Simulation summary

crystal & symmetry & case & theory & remark & result \\
\hline
diamond cubic silicon & - & rhenium in an interstitial position (Re$_{\mathrm{i}}$), charge 0, spin 1/2, about D2 symmetry, nucleus: Si with 4 Si at 2.35 to 2.39 Å and 1 Re at 2.72 Å, 2.72 Å from the atom with the most spin, mean of 2 alike, the lower in axial coupling's size of 2 such & r2SCAN on HSE06 geometries & rough, as it's sensitive to the k-mesh; the isotropic part lacks core polarization & isotropic hyperfine interaction with the ²⁹Si nucleus 10.4 MHz; ²⁹Si dipolar hyperfine coupling T (A∥ = a$_{iso}$ + 2T) -0.50 MHz \\
bilayer of GaSe-type Ga2SeTe (Se-Ga-Ga-Te from the bottom) on SnSe2 in AbC BccB stacking & - & sites labeled bottom to top, uppercase for anions and lowercase for cations, strained to the same lattice parameter & LDA & not checked against measurements; rough, as the gap is nearly or fully closed & VBM relative to the vacuum level above -5.007 eV; E$_{CBM}$ − E$_{vac}$ (top side) -4.994 eV \\
Ru(CO)$_4$ on Ru/Si-terminated CsCl-type RuSi(110) precovered with 14.4 Si atoms per square nanometre & - & 0.97 nm² of surface per periodic cell & rev-vdW-DF2 & this method missed its lab check on clean surfaces; an adsorbed state may be short-lived & energy of adsorption (negative = exothermic) -2.13 eV \\
H substituting for one Ru atom 3.9 Å beneath the stepped Ru(10-15) surface & - & H sitting off-center within the vacancy, E$_f$ of the vacancy included & r2SCAN+rVV10 on rescaled rev-vdW-DF2 geometries & the same calculation in rev-vdW-DF2 missed its lab check on pure metals & E$_f$(H_Ru) with μ_H = ½ E(H$_2$, g) and μ_Ru from bulk Ru 2.54 eV \\
rutile SnO2 & P42/mnm & Zn on Sn's site, charge +1, spin 3/2, about Cs symmetry, nucleus: Sn with 6 O at 2.06 to 2.09 Å, 4.24 Å from the atom with the most spin, mean of 2 alike & PBEsol on HSE06 geometries & a lower, rearranged state exists; not a gapped ground state in this method; the isotropic part lacks core polarization & isotropic ¹¹⁹Sn hyperfine coupling constant A$_{iso}$ 13.2 MHz; anisotropic ¹¹⁹Sn hyperfine coupling constant b (A∥ = a + 2b) -0.47 MHz \\
one-layer CuLaP$_2$S$_6$ sheet adopting the CuInP$_2$S$_6$ structure & - & zero polar displacement, clamped to the polar-phase cell & LDA & not checked against measurements & energy difference ΔE vs. the polar structure 273.67 meV per 10-atom cell \\
zinc-blende cadmium sulphide & - & platinum in an interstitial position (Pt$_{\mathrm{i}}$) & r²SCAN & - & nearest-neighbour Pt–S distance, charge state +2 2.47 Å \\
O_i defect in amorphous In-Zn oxide, cation ratio In:Zn = 5:1 & - & site-averaged value & HSE & a learned potential made the glass; not checked against measurements; it may sooner change its charge at most sites; a lower hop is often missed & lowest single-hop barrier (charge -2, the spare oxide ion moves on) 0.86 eV; lowest single-hop barrier (charge 0, the O-O bond passes to another pair of O) 1.52 eV \\